Simulation summary

According to an independent-particle absorption spectrum (r2SCAN, shifted to HSE06's gap), Ag2WO4 [Pnnm] (gap: HSE06, wavelength: 589, thickness: 500) has a theoretical blueshift of the optical absorption onset from the electronic band gap of 0.49 eV, a n(589 nm) of 2.26 and a Δn at 589 nm of 0.104.